Simulation summary

At the PET-OMat-S (machine-learned potential) level, SrCu<sub>2</sub>O<sub>2</sub> (space group I4<sub>1</sub>/amd) (+1% biaxial strain in the (001) plane) shows a strain energy E<sub>s</sub> of 0.792 meV/atom and a half-trace of the in-plane stress tensor (compression negative) of 0.836 GPa.
According to PBE+D3(BJ), Sn<sub>2</sub>S<sub>3</sub>Se (space group P3m1) (+2% biaxial strain in the (0001) plane, other dimensions held) has a strain energy E<sub>s</sub> of 7.810 meV/atom and a half-trace of the in-plane stress tensor (compression negative) of 2.789 GPa.
According to MACE-MPA-0+D3(BJ) (machine-learned potential), zincblende gallium(III) antimonide (space group F-43m) (+0.8% biaxial strain in the (110) plane) has a strain energy E<sub>s</sub> of 1.215 meV/atom and a half-trace of the in-plane stress tensor (compression negative) of 0.843 GPa.
According to PBE, Rb<sub>2</sub>PdTe<sub>2</sub> (space group Immm) (+3% biaxial strain in the (001) plane) has a strain energy E<sub>s</sub> of 10.70 meV/atom and a half-trace of the in-plane stress tensor (compression negative) of 1.473 GPa.
According to MACE-MPA-0 (machine-learned potential), TiVO<sub>4</sub> (space group Cm) (+1% uniaxial strain along [010]) has a strain energy E<sub>s</sub> of 0.613 meV/atom and a σ<sub>uniaxial</sub> (tensile > 0) of 1.615 GPa.
At the PET-OMat-S+D3(BJ) (machine-learned potential) level, α-Si3N4 (space group P31c) (+2.4% uniaxial strain along [0001], other dimensions held) shows a strain energy E<sub>s</sub> of 8.041 meV/atom and a σ<sub>uniaxial</sub> (tensile > 0) of 10.00 GPa.
At the non-SCC DFTB (tight binding) level, β-quartz silicon(IV) oxide (+0.8% biaxial strain in the (10-10) plane) shows a strain energy E<sub>s</sub> of 1.122 meV/atom and a half-trace of the in-plane stress tensor (compression negative) of 1.728 GPa.
At the SevenNet-0 (machine-learned potential) level, Nb<sub>4</sub>Cr<sub>4</sub>CN<sub>3</sub> (space group Amm2) (+6.75% shear strain between [100] and [010]) shows a strain energy E<sub>s</sub> of 22.87 meV/atom and a tangential stress of 10.11 GPa.
At the rev-vdW-DF2 level, Mo<sub>4</sub>SSe<sub>3</sub>Te<sub>4</sub> (space group Pm) (-2.4% uniaxial strain along [010], other dimensions held) shows a strain energy E<sub>s</sub> of 6.717 meV/atom and a σ<sub>uniaxial</sub> (tensile > 0) of -3.991 GPa.
At the rigid-ion Morse (force field) level, ZrO2 (space group P42/nmc) (-1.5% uniaxial strain along [001]) (remark: doubtful: this method may have relaxed the cell to another structure than the given one) shows a strain energy E<sub>s</sub> of 5.035 meV/atom and a σ<sub>uniaxial</sub> (tensile > 0) of -9.828 GPa.
At the Tersoff (force field) level, SiGe<sub>3</sub> (space group P-4m2) (+1.2% biaxial strain in the (001) plane) shows a strain energy E<sub>s</sub> of 2.972 meV/atom and a half-trace of the in-plane stress tensor (compression negative) of 1.783 GPa.
According to PBEsol, kyawthuite (bismuth antimonate) (+1.2% shear strain between [010] and [001]) has a strain energy E<sub>s</sub> of 0.548 meV/atom and a tangential stress of 1.117 GPa.